a Si dangling bond (backed by two Si and one O) with added SH near the interface of HfO2/SiO2 on Si(001), 0.6 Å into the Si from interface 1, the upper (001) face of Si against SiO2
functional: HISS
remark: one site in one model; the site was built around H, so may be tight; a lower structure may be missing; not checked against measurements
SH-radical binding energy (bound if >0), q = 0 before and after binding: 2.85 eV
binding energy (positive if bound) relative to a free SH radical (Fermi level at the VBM of Si): 2.35 eV
binding energy (positive if bound) relative to a free SH radical (Fermi level at mid-gap of Si): 2.85 eV
binding energy (positive if bound) relative to a free SH radical (Fermi level at the CBM of Si): 2.85 eV